DFT results

Q: What does r2SCAN+D4 give for V2O5 in P63/m?
A: The magnetization M is 0.00 μ_B/atom.

Q: What does HSE06 give for Ge4Te3Se in R3m?
A: The theoretical bandgap energy is 0.48 eV.

Task: estimate the r2SCAN result for MoNa8K7C16 in Pm, No. 6 (remark: the magnetic order is undecided).
Answer: maximum atomic magnetic moment μ_max 0.46 μ_B, magnetisation μ0M 0.02 T and lowest energy among non-FM spin configurations, referenced to FM -1 meV per magnetic atom

Q: What does r2SCAN+rVV10 give for BeKSb in P4/nmm, No. 129?
A: The mean atomic volume is 25.3 Å3/atom.

Q: What does HSE06 give for Be4Si3BC3N in R3m, No. 160?
A: The theoretical Eg^dir is 4.07 eV.

Q: What does r2SCAN give for the (100) surface of BeZnGe2As4 in I-4?
A: The surface energy is 1.07 J m-2.

Q: What does r2SCAN+D4 give for Th3Y4Te12 in Cm, No. 8?
A: The magnetization M is 0.00 μ_B/atom.

Q: What does HSE06 give for WBeN2 in P63mc, No. 186?
A: The theoretical Eg^dir is 2.05 eV, the theoretical electronic band gap Eg with SOC included is 1.80 eV, the mass density is 10.47 g/cm^3 and the decomposition energy (negative if stable) is -102 meV per atom.

Task: estimate the r2SCAN result for Al6Ir3Ni4Ta2 in R3m, No. 160.
Answer: bulk modulus 199 GPa

Task: estimate the r2SCAN result for BaCaZnGa2SnO8 in Pc.
Answer: formation enthalpy -2.25 eV per atom

Task: estimate the r2SCAN result for V4Y3O12 in P21, No. 4.
Answer: bulk modulus 182 GPa

Q: What does HSE06 give for EuCa3Cl4F4 in P4mm, No. 99?
A: The theoretical bandgap energy is 3.23 eV.